Calculated properties

* silicon (100) surface in the 2×1 reconstruction with one chlorine atom at each end of every dimer, etch step (*Si)2(*SiCl)SnCl + HCl(g) → (*Si)2SnCl2 + *SiHCl (HCl breaking the Sn-Si dimer bond; Sn in place of the reacting Si atom), simulation box with 1.18 nm² in-plane area: transition-state theory on HSE06-D3(BJ)//r2SCAN+rVV10 with a ωB97M-V cluster correction (remark: r2SCAN+rVV10 missed its lab check on barriers) log10 of the rate of crossing the barrier in s⁻¹ (from the gas at 1 Torr, per free site, 25 °C) -26.4, log10 of the rate of crossing the barrier in s⁻¹ (from the gas at 1 Torr, per free site, 250 °C) -13.9, log10 of the rate of crossing the barrier in s⁻¹ (from the gas at 1 Torr, per free site, 600 °C) -7.1, log10 of the rate constant of crossing the barrier in s⁻¹ (from the adsorbed state, 25 °C) -19.8, log10 of the rate constant of crossing the barrier in s⁻¹ (from the adsorbed state, 250 °C) -6.4
* α-cristobalite SiO$_{2}$ cut along the (101) plane and hydroxylated to 4.9 Q³ Si–OH groups per nm², etch step (*O)2SiF2 + H2(g) → (*O)SiHF2 + *OH (H2 breaking the Si-O back bond; once the site has reacted with 1 HF), simulation box with 1.63 nm² in-plane area: transition-state theory on r2SCAN+rVV10 (remark: this method missed its lab check on barriers) log10 of the rate of crossing the barrier in s⁻¹ (from the gas at 1 Torr, per free site, 25 °C) -35.3, log10 of the rate of crossing the barrier in s⁻¹ (from the gas at 1 Torr, per free site, 250 °C) -18.8, log10 of the rate of crossing the barrier in s⁻¹ (from the gas at 1 Torr, per free site, 600 °C) -10.1